Computed values

Task: estimate the HSE result for a C_O-La_Hf pair in baddeleyite-type HfO2 (charge +2, spin 1/2, on the O site with 3 Hf at a mean 2.08 Å, about C1 symmetry, nucleus: Hf with 7 O at 2.04 to 2.26 Å and 1 C at 2.47 Å, 2.47 Å from the atom with the most spin) (remark: the isotropic part lacks core polarization).
Answer: Hf-177 isotropic HFCC -10.4 MHz and dipolar ¹⁷⁷Hf hyperfine coupling constant T (A∥ = a_iso + 2T) 1.72 MHz

Q: What does DD-PBE0 on HSE06 geometries give for the point defect Rh_Hf in HfO4Zr (Pc) (polar orthorhombic phase, Hf and Zr in alternate (001) planes, charge +1, spin 1, about C1 symmetry, nucleus: Hf with 7 O at 2.02 to 2.40 Å, 3.43 Å from the atom with the most spin) (remark: hardly checked against measurements for such a metal; the isotropic part lacks core polarization)?
A: The Hf-177 isotropic HFCC is 3.36 MHz and the dipolar ¹⁷⁷Hf hyperfine coupling constant T (A∥ = a_iso + 2T) is 0.57 MHz.